| Crystal | Space group | Method | Result |
|---|---|---|---|
| B2 Hf1 P1 Ta1 | P3m1, no. 156 | r2SCAN | net moment 0.00 μB per atom |
| Hg1 Sr1 | Pm-3m, no. 221 | r2SCAN | width of the clear window above the lowest plasmon 0.00 eV; width of the hyperbolic range of photon energy 0.00 eV; lightness L* 85; least plasma energy over polarisations 5.43 eV; share of sunlight that a flat surface absorbs 28 %; plasmonic quality −ε1/ε2 at 555 nm 1.21 |
| dolomite-type CaSn(BO3)2 | - | DD-r2SCANH with spin-orbit coupling | excess of the least direct gap over the band gap by DD-r2SCANH 0.37 eV |
| Mg1 Pd2 Ti1 | Fm-3m, no. 225 | r2SCAN | share of sunlight that a flat surface absorbs 41 %; plasmonic quality −ε1/ε2 at 633 nm 0.28; reflectance at 633 nm 52 %; transmittance of daylight through a film 10 nm thick 30 %; contrast of the reflectance between polarisations at 633 nm 0 points; ratio of the second-greatest to the greatest of the three principal plasma energies 1 |